First-principles data

According to PBEsol on HSE06 geometries, the N_O-Ti_In associate in cubic In2O3 (charge +1, spin 1/2, on the In site with 6 O at a mean 2.19 Å, about C1 symmetry, nucleus: In with 6 O at 2.11 to 2.27 Å, 4.18 Å from the atom with the most spin) (remark: this charge is never the stable one) has a quadrupolar coupling constant CQ of ¹¹⁵In of 135 MHz and a ∫(ρ↑ − ρ↓) dV over the atom's Voronoi cell of 0.001 electrons.